compound, symmetry, case, functional, average C–O bond length over 2 bonds to the defect C [Å], average Al–O bond length over 2 bonds to the defect Al [Å], net spin magnetic moment [μB]
monoclinic ZrO2, P21/c, "Al on Zr's site next to C on O's site, charge +1, at a 3-fold site of O, C1 symmetry", r2SCAN, 1.461, 1.868, 0